First-principles data

At the r²SCAN level, Ge1 O1 Zr3 (Cmcm, No. 63) shows a spectral width of the hyperbolic region of 0.00 eV, a chroma C* of 7, a CIE L* of 77, an a* (redness/greenness) of -4, a b* of 6 and a smallest principal plasma frequency ħω_p of 2.03 eV. According to r²SCAN, hafnium titanium oxide (Hf₂TiO₆) (P4₂/mnm, No. 136) has a compression modulus of 229 GPa. According to r²SCAN, the Ti-V-Mo compound Ti₂VMo₂ (I4/mmm, No. 139) has a volume per atom of 15.6 Å3/atom. At the r2SCAN+rVV10 with the gap of HSE06, with independent particles level, ordered In₀.₈Ga₀.₂N (I4̄, No. 82) shows a film extinction coefficient at 193 nm of 1.06 and a n_film(193 nm) of 2.47. At the r2SCAN+rVV10 level, cesium mercury tin telluride (Cs₂HgSnTe₄) (I4̄2m, No. 121) (temperature: 300) shows a lattice thermal conductivity κL in the c direction at 300 K from the phonon BTE with the r2SCAN functional of 0.90 W/(m K). According to r2SCAN+rVV10, cesium yttrium hafnium telluride (CsYHf₂Te₆) (Cmc2₁, No. 36) has a formation energy of -1.23 eV per atom. According to HSE, AuScS2 (R-3m) has a formation energy of -1.38 eV per atom. At the r²SCAN level, radium strontium mercury silicide (Ra₂Sr₂HgSi) (P2₁/m, No. 11) shows a theoretical electronic band gap of 0.00 eV. According to r2SCAN+DMFT at 600 K with no U on the anions, Ca3Ti4N7 (C2/m) (double counting: following, bands: r2scan, kelvin: 600, wavelength: 5000) has a paramagnetic gap from the DMFT optics calculation of 0.0 eV, a reflectivity at 5000 nm (DMFT) of 82 %, an α_DMFT(λ = 5000 nm) of 23.9 per μm, a DMFT optical spectral weight below 0.5 eV relative to band theory of 98 %, an α_sol (flat surface, DMFT) of 72 % and a DMFT-calculated visible light transmission (VLT) through a 10 nm metal layer of 72 %. At the r²SCAN level, delafossite AuAlO₂ (R3̄m, No. 166) shows a r2SCAN full-QHA average linear CTE at 300 K of 7.4 ppm/K, a degree of cancellation of the positive thermal expansivity contribution by negative-γ phonon modes at T = 300 K (r2SCAN meta-GGA) of 0.00 % and a κ_lat/α_linear (r2SCAN, 300 K) of 5.41 MW/m. At the r2SCAN+rVV10 level, strontium selenide (SrSe₃) (Pca2₁, No. 29) shows a density of 4.75 g/cm^3, an energy relative to competing phases of 47 meV atom⁻¹ and a cohesive energy Ec of 3.66 eV per atom. At the r²SCAN level, I1 Si1 Y1 (P3̄m1, No. 164) shows a volume per atom of 28.5 Å3/atom. At the r²SCAN level, the (010) facet of zirconium copper oxide (Zr₃CuO) (Cmcm, No. 63) shows a WF of 3.63 eV. At the derived from HSE06, and from the Bethe-Salpeter equation (on r2SCAN's bands, from G0W0's gap), with any spin-orbit correction level, MoO₃ (molybdic oxide) (Amm2, No. 38) (gap: G0W0) shows a first bright exciton energy with spin-orbit correction of 3.53 eV. At the GGA-PBEsol level, the Ca-Mg-Pd compound Ca₃MgPd₃ (Cmcm, No. 63) shows a compression modulus of 58 GPa. At the r²SCAN level, the (010) facet of dysprosium zinc titanium oxide (Dy₆ZnTiO₁₂) (Cm, No. 8) shows a surface energy of 1.48 J/m2. According to r²SCAN, the (102) facet of Pd-Ag-Zn compound Pd₂AgZn (P4/mmm, No. 123) has a surface energy of 1.32 J/m2. At the ensemble Monte Carlo (on r2SCAN's valleys corrected by HSE06) level, orthorhombic magnesium silicon nitride (bands: hse06, direction: fastest, kelvin: 600, field: 100, length: 50) shows a peak electron drift velocity at 600 K of 1.78 10⁷ cm/s, a field E at which electron vd reaches 90% of v_max at 600 K of 360 kV/cm, a field Ep at the maximum of the 600 K electron velocity-field curve of 520 kV/cm, a relative decrease in electron velocity between the peak-velocity field and twice that field at 600 K of 35 %, a 600 K electron drift velocity under an applied field of 100 kV/cm of 0.72 10⁷ cm/s and an average electron energy at 100 kV/cm and 600 K of 0.091 eV. According to perturbation theory (r2SCAN+U), copper molybdenum oxide (Cu₂MoO₄) (C2/c, No. 15) (temperature: 900, bands: hse06, carriers: electrons, doping: 19) has an optical dielectric constant (AMSET input) of 7.6. At the r2SCAN+rVV10 level, the (112) surface of Ti2Co2SnTe (P-4m2) (no spin) shows a surface energy of 2.10 J/m2. According to r²SCAN, barium chromium osmium oxide (Ba₂CrOsO₆) (Fm3̄m, No. 225) (temperature: 300) has a r2SCAN BTE 4ph share of heat-carrying phonon scattering at T = 300 K of 3.0 % and a Λ at κ_cum/κL = 0.5 (r2SCAN phonon BTE, 300 K) of 64.3 nm. According to r2SCAN+U, Cl6 Fe4 O10 Pb1 Sr6 (P4̄m2, No. 115) has a volume per atom of 18.2 Å3/atom. At the r2SCAN, harmonic level, Sc6Zr2N7 (Fm-3m) (element: Zr) shows a lowest Γ-point optical phonon frequency (r2SCAN, negative if imaginary) of 176 1/cm, a r2SCAN maximum zone-center phonon frequency without the nonanalytic correction of 634 1/cm, a softest cell-doubling zone-boundary phonon in r2SCAN (imaginary frequencies given as negative) of 137 1/cm, a r2SCAN imaginary soft-mode frequency (most negative value, 0 if none) of 0 1/cm, an upper limit of the r2SCAN phonon spectrum of 634 1/cm and a r²SCAN mean phonon frequency of 359 1/cm. At the r2SCAN, Reuss's bound at 300 K level, B2 O6 Sc1 V1 (R3̄, No. 148) shows a r2SCAN Reuss-averaged bulk modulus at 300 K of 177.3 GPa. At the r²SCAN level, B2 MnNi (Pm3̄m, No. 221) shows a largest atomic magnetic moment of 3.78 μ_B, a spontaneous magnetization of 2.25 T, a magnitude of the spin polarisation of the Fermi-level density of states of 39 % and a lowest energy among non-FM spin configurations, referenced to FM of 139 meV per magnetic atom. At the Boltzmann equation in the hybrid HSE06 level, Mg3N2 (Ia-3) (temperature: 300) shows a HSE06 mean relative line width of the phonon modes at 300 K from the Peierls-Boltzmann equation of 1.09 %. At the GGA-PBEsol level, the (112̄0) facet of hafnium beryllium aluminum germanide (Hf₄Be₄AlGe₃) (P6̄m2, No. 187) shows a surface energy of 2.27 J/m2. At the r²SCAN level, the Sr-Ni-Al compound SrNiAl₃ (I4mm, No. 107) shows a compression modulus of 73 GPa. According to r²SCAN, thallium gold sulfide (Tl₃Au₅S₄) (R3̄m, No. 166) has a density of 8.82 g/cm^3, an energy relative to competing phases of 102 meV atom⁻¹ and a cohesive energy Ec of 3.15 eV per atom. At the r2SCAN+U level, NiRhO3 (R-3) shows a net magnetization of 0.20 μB/atom. At the r²SCAN level, BaBAsO5 (P3121) shows a net magnetization of 0.00 μB/atom. According to r²SCAN, the Fe-Rh compound Fe₂Rh (I4/mmm, No. 139) has a compression modulus of 201 GPa.